Crystal; Space group; Case; Functional; Result
Cu2Ga2SSe3; #5; -; r2SCAN; net moment 0.00 μB per atom
CsHO5Si2; #12; -; r2SCAN; volume 16.1 Å³ per atom
Sr2NBr; R-3m; -; diffusion Monte Carlo on cohesion (with LDA's fixed nodes, against r2SCAN); correction by diffusion Monte Carlo to the cohesive energy -0.04 eV per atom
AlInO3; #194; -; r2SCAN; "density 5.80 g/cm³; energy above competing phases 32 meV/atom; cohesive energy 5.45 eV/atom"
Ca3Si4Sr5; #6; -; derived from diffusion Monte Carlo on cohesion (with LDA's fixed nodes) and from the RPA on formation and cohesion (on r2SCAN's orbitals); shortfall of the RPA's cohesive energy 0.18 eV per atom
cubic perovskite FeO3Sr; -; -; r2SCAN; "shear modulus 105.4 GPa; Young's modulus 259 GPa"
O6V2Zr; #8; -; G0W0@HSE06; "least direct gap within one spin by G0W0 from HSE06 2.98 eV; splitting of the conduction edge between the spins by G0W0 from HSE06 0.00 eV; band gap by G0W0 from HSE06 2.94 eV; splitting of the valence edge between the spins by G0W0 from HSE06 0.00 eV"
erlichmanite (OsS2); -; (100) facet; r2SCAN; surface energy 1.50 J/m²
AgHf; #129; -; optB86b-vdW; density of Hf d states at the Fermi level 0.66 per eV per Hf atom
Bi2Se6Sr5Te2; #164; -; r2SCAN+rVV10; "shear modulus 24 GPa; Young's modulus 59 GPa"
V5Te4; C2/m; no spin; r2SCAN; calculated band gap 0.00 eV
Cs2S3Si; #12; -; diffusion Monte Carlo on cohesion (with LDA's fixed nodes, against r2SCAN); correction by diffusion Monte Carlo to the cohesive energy 0.05 eV per atom